DFT results

When a surface Si atom (bonded to 3 Si, and to O of the adsorbate; 0.1 Å above the adsorbate-free surface's top heavy atom) beside reacted hexafluoroacetylacetone (enol) (turned into C5H3F6O2 (with H from the slab, on Si)) on Si(110):H with a single H on every topmost Si atom (adsorbed at a surface density of 0.80 × 10¹⁴ per cm²) is calculated with r²SCAN ΔSCF on r²SCAN+rVV10 geometries (remark: its lab check passed, but had no case like this; other products may be lower), the Si 2p3/2 core-level binding energy (CLBE, from the surface's pre-adsorption vacuum level, aligned to one measured peak) is 104.92 eV, the Si 2p3/2 CLS relative to the substrate component is 1.04 eV, the initial-state component of the Si 2p3/2 binding energy shift with respect to the substrate line is 0.67 eV and the Si 2p3/2 final-state shift vs. the substrate line is 0.37 eV.
We ran PBEsol ΔSCF on r²SCAN+rVV10 geometries on a surface Si atom (bonded to 4 O, and to N of the adsorbate; 1.0 Å below the adsorbate-free surface's top heavy atom) beside intact adsorbed ZrCp(NMe2)3 on dried a-SiO2 with strained, exposed Si atoms and 1.4 free OH groups per nm² (adsorbed at a surface density of 0.69 × 10¹⁴ per cm²) (remark: its lab check passed, but had no case like this; one small patch, and a learned potential made the glass; the surface is metastable, as it has a lower form; partly dissociated, with a bond stretched by over 18%; at best metastable, as a reacted form is lower) and found that its Si 2p3/2 core-level binding energy (CLBE, from the surface's pre-adsorption vacuum level, aligned to one measured peak) is 108.26 eV and its Si 2p3/2 CLS relative to the substrate component is -0.31 eV.
When a Si atom (in Br3Si; bonded to 3 Br, and to 2 O of the surface) of reacted SiBr4 (split into Br3Si (on Hf and O) and Br (on Hf)) on hydroxylated monoclinic HfO2(-111), with 2.3 terminal OH and 2.3 bridging OH per nm² (coverage 0.76 per nm²) is calculated with r²SCAN ΔSCF on r²SCAN+rVV10 geometries (remark: its lab check passed, but had no case like this; other products may be lower), the Si 2p3/2 core-level binding energy (CLBE, from the surface's pre-adsorption vacuum level, aligned to one measured peak) is 108.14 eV.
We ran r²SCAN ΔSCF on r²SCAN+rVV10 geometries on a surface Si atom (bonded to 3 N, and to O of the adsorbate; 0.3 Å below the adsorbate-free surface's top heavy atom; Si-N 1.62 to 1.78 Å, Si-adsorbate O 1.69 Å; one of 2 alike) beside reacted dicobalt hexacarbonyl tert-butylacetylene (split into C12H9Co2O6 (on N and Si) and H (on N)) on pristine (0001) facet of β-phase Si3N4 (adsorbed at a surface density of 0.67 × 10¹⁴ per cm²) (remark: its lab check passed, but had no case like this; the surface is metastable, as it has a lower form; other products may be lower) and found that its Si 2p3/2 core-level binding energy (CLBE, from the surface's pre-adsorption vacuum level, aligned to one measured peak) is 106.61 eV, its Si 2p3/2 CLS relative to the substrate component is -0.20 eV, its initial-state component of the Si 2p3/2 binding energy shift with respect to the substrate line is -0.28 eV and its Si 2p3/2 final-state shift vs. the substrate line is 0.08 eV.
We ran r²SCAN ΔSCF on r²SCAN+rVV10 geometries on a Si atom (bonded to 2 H and 2 N, and to 3 Ru of the surface) of intact adsorbed SiH2(NEt2)2 on Ru(0001) with 1 ML of H in fcc sites (adsorbed at a surface density of 0.63 × 10¹⁴ per cm²) (remark: its lab check passed, but had no case like this; at best metastable, as a reacted form is lower) and found that its Si 2p3/2 core-level binding energy relative to E_F (calibrated against one experimental peak) is 100.62 eV.
When a surface Si atom (bonded to 4 Ti and 3 Si, and to Zn of the adsorbate; level with the adsorbate-free surface's top heavy atom; one of 2 alike) beside intact adsorbed ZnMe2 on clean C54 TiSi2(001) surface (adsorbed at a surface density of 0.64 × 10¹⁴ per cm²) is calculated with PBEsol ΔSCF on r²SCAN+rVV10 geometries (remark: its lab check passed, but had no case like this; the thin slab distorts; the surface is metastable, as it has a lower form), the Si 2p3/2 core-level binding energy relative to E_F (calibrated against one experimental peak) is 99.17 eV and the Si 2p3/2 CLS relative to the substrate component is 0.02 eV.
When a surface Si atom (bonded to O, Si and Ge, and to C of the adsorbate; 1.5 Å below the adsorbate-free surface's top heavy atom) beside reacted CO (inserted into a surface Ge-Si bond) on Si0.5Ge0.5(100) with all dimers as OH–Si–Ge–H, alternating in orientation along the row (adsorbed at a surface density of 0.82 × 10¹⁴ per cm²) is calculated with r²SCAN ΔSCF on r²SCAN+rVV10 geometries (remark: one random arrangement of the alloy; other products may be lower), the Si 2p3/2 core-level binding energy (CLBE, from the surface's pre-adsorption vacuum level, aligned to one measured peak) is 104.49 eV, the Si 2p3/2 CLS relative to the substrate component is 0.85 eV, the initial-state component of the Si 2p3/2 binding energy shift with respect to the substrate line is 0.32 eV and the Si 2p3/2 final-state shift vs. the substrate line is 0.53 eV.
When a surface Si atom (bonded to 3 Ni, and to N of the adsorbate; 0.3 Å above the adsorbate-free surface's top heavy atom) beside intact adsorbed Ta(NtBu)(NEt2)3 on clean (010)-oriented NiSi surface (Pnma convention, b shorter than a and c) (adsorbed at a surface density of 0.44 × 10¹⁴ per cm²) is calculated with r²SCAN ΔSCF on r²SCAN+rVV10 geometries (remark: its lab check passed, but had no case like this; the thin slab distorts; the surface is metastable, as it has a lower form), the Si 2p3/2 core-level binding energy relative to E_F (calibrated against one experimental peak) is 100.00 eV, the Si 2p3/2 CLS relative to the substrate component is 0.43 eV, the initial-state component of the Si 2p3/2 binding energy shift with respect to the substrate line is 0.41 eV and the Si 2p3/2 final-state shift vs. the substrate line is 0.02 eV.